With r²SCAN+D3(BJ), we obtain for AlGa$_2$NO$_7$ (Cm) a hole conductivity effective mass (directional harmonic mean) of 2.688 m_e.
With PBEsol, we obtain for Ti$_6$Ga$_2$N (titanium gallium nitride) (I4/mmm) a lattice parameter along the a axis of 5.751 Å, a c-axis length of 7.869 Å, a ρ of 5.623 g/cm^3 and a ⟨d$_{NN}$⟩ of 2.227 Å.
With PBEsol+D3(BJ), we obtain for NaMgBi intermetallic (R-3m) (remark: doubtful: it includes the strain energy of another functional's geometry) a heat of formation of -0.35 eV/atom.
Calculations on Ag$_2$CdSiSe$_3$Te (Cm) (ε$_{biax}$ = +3% in the (100) plane) with HSE06 yield a distance from silver to the furthest atom in its first coordination sphere of 2.791 Å and a strain perpendicular to the (100) plane of -2.406 %.